Computed values

Pt6ScU (space group P4/mmm, No. 123) by r2SCAN → avg. Bader vol. (U) 16.1 Å3, avg. Bader vol. (Sc) 9.5 Å3, avg. Bader vol. (Pt) 18.1 Å3
Al4La3Si4 (space group Immm, No. 71) by r2SCAN → avg. Bader vol. (La) 23.3 Å3, avg. Bader vol. (Al) 11.9 Å3, avg. Bader vol. (Si) 29.4 Å3
Ni2PdTi2 (space group P4/mbm, No. 127) by r2SCAN → avg. Bader vol. (Ti) 9.6 Å3, avg. Bader vol. (Ni) 14.7 Å3, avg. Bader vol. (Pd) 18.9 Å3
Cu2Ni4Zn3 (space group C2/m, No. 12) by r2SCAN → avg. Bader vol. (Ni) 11.7 Å3, avg. Bader vol. (Cu) 11.4 Å3, avg. Bader vol. (Zn) 11.1 Å3
C15H14O5 (space group P-1) by r2SCAN+rVV10 → avg. Bader vol. (C) 9.6 Å3, avg. Bader vol. (H) 6.1 Å3, avg. Bader vol. (O) 15.2 Å3
Br4CoLi2 (space group P2/m, No. 10) by r2SCAN+U → avg. Bader vol. (Li) 3.9 Å3, avg. Bader vol. (Co) 11.7 Å3, avg. Bader vol. (Br) 35.3 Å3
RbLiBiF6 (space group P-31c) by r2SCAN → avg. Bader vol. (Rb) 27.5 Å3, avg. Bader vol. (Li) 3.0 Å3, avg. Bader vol. (Bi) 15.0 Å3, avg. Bader vol. (F) 17.4 Å3
BaNi3As2 (space group C2/m) by r2SCAN → avg. Bader vol. (Ba) 26.3 Å3, avg. Bader vol. (Ni) 12.7 Å3, avg. Bader vol. (As) 21.6 Å3
Ba2UN3 (space group Cmme) by r2SCAN → avg. Bader vol. (Ba) 26.7 Å3, avg. Bader vol. (U) 22.6 Å3, avg. Bader vol. (N) 17.3 Å3
MgO6OsSr2 (space group I4/m, No. 87) by r2SCAN → avg. Bader vol. (Sr) 15.7 Å3, avg. Bader vol. (Mg) 4.4 Å3, avg. Bader vol. (Os) 9.6 Å3, avg. Bader vol. (O) 12.8 Å3
AlCuPdRh (space group F-43m, No. 216) by r2SCAN → avg. Bader vol. (Rh) 18.7 Å3, avg. Bader vol. (Pd) 17.7 Å3, avg. Bader vol. (Cu) 10.6 Å3, avg. Bader vol. (Al) 5.8 Å3
C18H20O2 (space group P-1, No. 2) by r2SCAN+rVV10 → avg. Bader vol. (C) 9.5 Å3, avg. Bader vol. (H) 6.1 Å3, avg. Bader vol. (O) 16.9 Å3
BaIn6Mg (space group P4/mmm, No. 123) by r2SCAN → avg. Bader vol. (Ba) 30.7 Å3, avg. Bader vol. (Mg) 8.1 Å3, avg. Bader vol. (In) 32.2 Å3
Au2BaCaP2 (space group P-3m1, No. 164) by r2SCAN → avg. Bader vol. (Ba) 25.7 Å3, avg. Bader vol. (Ca) 13.3 Å3, avg. Bader vol. (Au) 25.8 Å3, avg. Bader vol. (P) 24.1 Å3
Ba3CaNp2O9 (space group C2, No. 5) by r2SCAN+U → avg. Bader vol. (Ba) 24.3 Å3, avg. Bader vol. (Ca) 11.3 Å3, avg. Bader vol. (Np) 14.7 Å3, avg. Bader vol. (O) 14.9 Å3
CaPdSi (space group Imm2, No. 44) by r2SCAN → avg. Bader vol. (Ca) 13.1 Å3, avg. Bader vol. (Pd) 23.7 Å3, avg. Bader vol. (Si) 20.2 Å3
RbNa2CuS2 (space group I4/mmm) by r2SCAN+rVV10 → avg. Bader vol. (Rb) 31.9 Å3, avg. Bader vol. (Na) 10.1 Å3, avg. Bader vol. (Cu) 21.8 Å3, avg. Bader vol. (S) 42.5 Å3
As3In2Rb2 (space group C2/m, No. 12) by r2SCAN+rVV10 → avg. Bader vol. (Rb) 28.3 Å3, avg. Bader vol. (In) 24.4 Å3, avg. Bader vol. (As) 37.1 Å3
ZnGa4Bi (space group C2/m) by r2SCAN → avg. Bader vol. (Zn) 16.2 Å3, avg. Bader vol. (Ga) 20.0 Å3, avg. Bader vol. (Bi) 33.2 Å3
AgMoZr6 (space group I4/mmm, No. 139) by r2SCAN → avg. Bader vol. (Zr) 20.4 Å3, avg. Bader vol. (Mo) 24.7 Å3, avg. Bader vol. (Ag) 22.4 Å3
Ni4Rh (space group I4/mmm, No. 139) by r2SCAN → avg. Bader vol. (Ni) 10.7 Å3, avg. Bader vol. (Rh) 13.8 Å3
AlPt9Y2 (space group Cmmm, No. 65) by r2SCAN → avg. Bader vol. (Y) 14.9 Å3, avg. Bader vol. (Pt) 19.8 Å3, avg. Bader vol. (Al) 5.8 Å3
I4KRb2Tl (space group P2/m, No. 10) by r2SCAN+rVV10 → avg. Bader vol. (Rb) 30.4 Å3, avg. Bader vol. (K) 23.1 Å3, avg. Bader vol. (Tl) 34.7 Å3, avg. Bader vol. (I) 60.7 Å3
Cu2Ga12Zn5 (space group C2/m, No. 12) by r2SCAN → avg. Bader vol. (Cu) 14.0 Å3, avg. Bader vol. (Zn) 16.2 Å3, avg. Bader vol. (Ga) 18.1 Å3